Simulation summary

Mg₂TiGeO₆ [R3, rhombohedral], +1.6% (0001) biaxial strain, out-of-plane dimension fixed / PBE (remark: doubtful) / mh* (harmonic average over directions): 1.885 m0
Hf₂TiS₆ [C2/m, monoclinic], +2% (001) biaxial strain, out-of-plane dimension fixed / LAK / mh* (harmonic average over directions): 0.781 m0